hydroxylated alpha-phase Al2O3 (0001) with 15.3 × 10¹⁴ bridging OH groups per cm², Cl atom (bonded to W; accepting 2 H bonds from O; one of 3 alike) of intact adsorbed WOCl4, 0.73 nm⁻² coverage / HSE06 ΔSCF on r2SCAN+rVV10 geometries (remark: not checked against measurements; a bond of the surface opens; less sure, as electrons probably drifted into a level that the hole pulls down) / chemical shift ΔE_b of the chlorine 2p3/2 binding energy relative to chlorine bonded to tungsten in WOCl4 vapour -2.60 eV
AlN(10-10), with one F on each top Al and one H on each top N, Cl atom (in BCl2; bonded to B; one of 2 alike) of reacted BCl3 (split into BCl2F (with F from the slab, with no bond to the surface) and Cl (on Al)), 1.08 nm⁻² coverage / HSE06 ΔSCF on r2SCAN+rVV10 geometries (remark: not checked against measurements; other products may be lower) / chemical shift ΔE_b of the chlorine 2p3/2 binding energy relative to chlorine bonded to boron in BCl3 vapour -0.44 eV